Simulation summary

[RPBE] Si at the Σ9 (114)[1-10] symmetric tilt grain boundary in fcc Rh, 0.82 solute atoms per nm² (remark: the same calculation in r2SCAN missed its lab check): lowest segregation energy E_seg,min with respect to the most stable solute site in bulk Rh (negative if bound) = -0.40 eV